Computed values

Calculations on KNa2LiBr4 in Cmcm, No. 63 with r2SCAN+rVV10 yield an electrons per atom (filled shells, K 3p) of 6.0, a band centre from the valence band top (filled shells, K 3p) of -11.91 eV, an electrons per atom (filled shells, Br 4p) of 5.8 and a band centre from the valence band top (filled shells, Br 4p) of -1.01 eV.
Calculations on Tl5PSe4Br2 in Amm2 with r2SCAN+rVV10 yield a mean Bader charge (Tl) of 0.59 e, a mean Bader charge (P) of 0.53 e, a mean Bader charge (Se) of -0.53 e and a mean Bader charge (Br) of -0.66 e.